Calculated properties

MACE-MPA-0 (machine-learned potential) run on Rb4Zn2PbSn [Amm2] finished: G_H = 5.14 GPa, polycrystalline Young's modulus (Hill) = 13.24 GPa, Poisson's ratio (Voigt–Reuss–Hill average) = 0.288, longitudinal sound velocity v_l (polycrystalline) = 2.063 km/s, aggregate shear-wave velocity V_S = 1.125 km/s, elastic-constant Debye temperature T_D = 108.5 K